{"formula": "molybdenum(001) surface", "sg": "Im-3m, cubic", "case": "7.8 Å thick layer", "xc": "RPBE", "DOS within ~0.2 eV of EF [states/eV per atom]": 1.380}
{"formula": "Mg2OsH6 (magnesium osmium hydride)", "sg": "Fm-3m, cubic", "case": "scandium replacing magnesium, 1/16 substitution", "xc": "r²SCAN", "a-axis lattice constant [angstrom]": 6.641, "average distance from the dopant site to its 12 nearest neighbors [angstrom]": 2.322, "relative change in volume per atom [%]": 0.390}
{"formula": "BiSbSTe2", "sg": "R3m, rhombohedral", "case": "atomically thin sheet, layer count 1", "xc": "PBE+D3(BJ)", "E_form [eV atom⁻¹]": -0.13}
{"formula": "Ni2AlO4 (nickel aluminum oxide)", "sg": "I4_1/amd, tetragonal", "xc": "LDA", "remark": "not the ground state; doubtful", "DOS within ~0.4 eV of EF [states/eV per atom]": 0.528}
{"formula": "HfGa intermetallic", "sg": "P-6m2, hexagonal", "case": "(11-20) face, 6.2 Å thick layer", "xc": "r²SCAN", "computed VBM–CBM gap [eV]": 0.00}
{"formula": "SrZn2Sb2 (strontium zinc antimonide)", "sg": "P-3m1, trigonal", "case": "(11-20) face, 6.8 Å thick layer", "xc": "GGA-PBEsol", "remark": "doubtful: it includes the strain energy of another functional's geometry", "specific surface energy [J m-2]": 0.59}
{"formula": "WCr2P3 (tungsten chromium phosphide)", "sg": "P-6m2, hexagonal", "case": "(11-20) face, 4.7 Å thick layer", "xc": "MACE-MPA-0 (machine-learned potential)", "specific surface energy [J m-2]": 2.07}
{"formula": "MoTaSSe3", "sg": "P3m1, trigonal", "case": "neutral vacant tantalum site, 24-atom supercell, referenced to the pure elements", "xc": "PBE+rVV10L", "remark": "doubtful: it includes the strain energy of another functional's geometry", "defect formation enthalpy ΔHf [eV]": 3.56}
{"formula": "GaIn4Sb3As2", "sg": "Cm, monoclinic", "xc": "GGA-PBEsol", "mass density [g/cm^3]": 5.680, "mean nearest-neighbour distance [angstrom]": 2.627, "a-axis lattice constant [angstrom]": 22.92, "unit cell dimension b [angstrom]": 4.432, "length of lattice vector c [angstrom]": 6.242, "lattice angle β of the conventional cell [degrees]": 105.6}
{"formula": "Ti3NbSi8 (titanium niobium silicide)", "sg": "Amm2, orthorhombic", "case": "arsenic replacing silicon (next to 2 Nb, 4 Si and 2 Ti), doped with 3.12% arsenic", "xc": "GGA-PBEsol", "a-axis lattice constant [angstrom]": 7.158, "unit cell dimension b [angstrom]": 3.526, "length of lattice vector c [angstrom]": 13.47, "average distance from the dopant site to its 8 nearest neighbors [angstrom]": 2.615, "relative change in volume per atom [%]": 0.560}
{"formula": "HfZrTiN3 (hafnium zirconium titanium nitride)", "sg": "P3m1, trigonal", "case": "neutral vacant nitrogen site (next to 3 Ti and 3 Zr), 24-atom supercell, referenced to the pure elements", "xc": "GGA-PBE", "remark": "doubtful: it includes the strain energy of another functional's geometry", "defect formation enthalpy ΔHf [eV]": 3.00}
{"formula": "ZnCdS2 (zinc cadmium sulfide)", "sg": "P-4m2, tetragonal", "xc": "Stillinger-Weber (force field)", "incompressibility [GPa]": 74}
{"formula": "hexagonal tungsten disilicide(0001) surface", "sg": "P6_222, hexagonal", "case": "8.9 Å thick layer", "xc": "HSE", "computed VBM–CBM gap [eV]": 0.00, "expt.": "WSi2 (hexagonal, P6222): band gap = 0.4 eV (film, from temperature dependence of resistivity, resistivity versus temperature)"}
{"formula": "Cd3MgSSe3(11-20) surface", "sg": "R3m, rhombohedral", "case": "10.6 Å thick layer", "xc": "GGA-PBEsol", "mean nearest-neighbour distance [angstrom]": 2.537, "z_max − z_min of the slab's atomic positions [angstrom]": 9.065, "shortest interatomic distance [angstrom]": 2.455}
{"formula": "tetragonal cesium perrhenate(001) surface", "sg": "I4_1/amd, tetragonal", "case": "11.0 Å thick layer", "xc": "SevenNet-0 (machine-learned potential)", "specific surface energy [J m-2]": 0.14}
{"formula": "α-tellurium monoiodide", "case": "atomically thin sheet, layer count 1", "xc": "PBE+D3(BJ)", "VBM depth below vacuum [eV]": 5.39}
{"formula": "GeSc2SeTe3", "sg": "Imm2", "xc": "GGA-PBEsol", "cell volume per atom [Å^3/atom]": 26.6}
{"formula": "MgPb intermetallic", "sg": "C2/m, monoclinic", "case": "(001) face, 10.7 Å thick layer", "xc": "GGA-PBE", "specific surface energy [J m-2]": 0.37}
{"formula": "Ga8Se5S3", "sg": "P3m1", "xc": "vdW-DF-cx", "computed largest gap near EF [eV]": 0.983, "computed gap between the highest occupied and lowest unoccupied levels [eV]": 0.983}
{"formula": "titanium disilicide", "case": "(001)-oriented slab, ~7 Å thick", "xc": "r²SCAN", "DOS within ~0.2 eV of EF [states/eV per atom]": 0.419}
{"formula": "MgSn3O4 (magnesium tin oxide)", "sg": "Pmm2, orthorhombic", "xc": "LDA", "lowest zone-center optical phonon frequency (negative if imaginary) [cm-1]": 72.13}
{"formula": "4H-Cu", "sg": "P63/mmc", "case": "neutral B interstitial, 36-atom cell", "xc": "rSCAN", "DOS within ~0.4 eV of EF [states/eV per atom]": 0.296}
{"formula": "NbMoSe4 (niobium molybdenum selenide)", "sg": "P-6m2, hexagonal", "case": "neutral vacant molybdenum site, periodic cell with 24 atoms", "xc": "r²SCAN+D3(BJ)", "DOS within ~0.4 eV of EF [states/eV per atom]": 0.702}
{"formula": "Nb2As3P", "sg": "Cm", "xc": "GGA-PBEsol", "cell volume per atom [Å^3/atom]": 17.2}
{"formula": "TiSnS4 (titanium tin sulfide)", "sg": "P2/m, monoclinic", "case": "atomically thin sheet, 4L", "xc": "GGA-PBE", "remark": "doubtful", "DOS within ~0.2 eV of EF [states/eV per atom]": 0.168}
{"formula": "BiSb3Se2Te4", "case": "atomically thin sheet", "xc": "GGA-PBEsol", "computed VBM–CBM gap [eV]": 0.63}
{"formula": "CdZnTe2", "sg": "P3m1", "case": "(11-20) surface, 11.0 Å film", "xc": "r²SCAN+D3(BJ)", "remark": "doubtful: it includes the strain energy of another functional's geometry", "specific surface energy [J m-2]": 0.33}
{"formula": "TiN", "case": "(110) film, about 9 Å thick, with Ta for the outermost Ti", "xc": "GGA-PBEsol", "magnetization M [μB per atom]": 0.00}
{"formula": "beta-bismuth monoiodide", "case": "selenium replacing iodine (site 2 of 2), 1/12 substitution", "xc": "HSE", "remark": "doubtful", "net spin magnetization integrated over the cell [Bohr magnetons]": 1}
{"formula": "MoS2", "case": "sheet", "xc": "PBE0@PBE", "electron affinity χ [eV]": 3.45}
{"formula": "GaAlO3 (gallium aluminum oxide)", "sg": "R32, rhombohedral", "case": "neutral vacant gallium site, periodic cell with 40 atoms", "xc": "GGA-PBE", "net spin magnetization integrated over the cell [Bohr magnetons]": 3, "largest on-site spin moment [Bohr magnetons]": 0.406}
{"formula": "Ta2GeTe", "sg": "Imm2", "case": "(010) surface, 5.4 Å film", "xc": "GGA-PBEsol", "specific surface energy [J m-2]": 1.98}